B2NP (11-20) (R3m), 5.8 Å thick film; GGA-PBEsol; electron affinity: 4.27 eV
SnSb2S2Te2 (R3m), two-dimensional structure, 2L; HSE06 (remark: doubtful: the step to a band edge, which was taken from another method's bands, may not hold here); electron affinity: 4.05 eV
TiGeO4 (010) (Cmmm), 9.6 Å thick film; GGA-PBEsol; electron affinity: 6.73 eV
Hf4S3Se5 (Cm), two-dimensional structure, layer count 1; HSE06@PBE; electron affinity: 4.66 eV
ZrHfO4 (010) (Pmmn), 5.3 Å thick film; GGA-PBE; electron affinity: 2.26 eV
ZrPtGe (110) (F-43m), 10.8 Å thick film; GGA-PBEsol; electron affinity: 3.92 eV
MoSTe, two-dimensional structure; HSE06@PBE (remark: doubtful); electron affinity: 3.04 eV
Mo2TeS3 (Cm), two-dimensional structure, layer count 1; LDA (remark: doubtful); electron affinity: 3.69 eV